Task: estimate the r²SCAN+U shifted to the HSE06 gap result for nickel cobalt pyrophosphate (C2).
Answer: refractive index (589 nm, 10° from c) 1.73, RI at 589 nm (almost normal to the bc plane) 1.76 and n (E ∥ b, λ = 589 nm) 1.76